At the DFT (PBEsol) level, InAl2Ga2Sb5 (P1) shows an atomic volume of 30 Å³ per atom.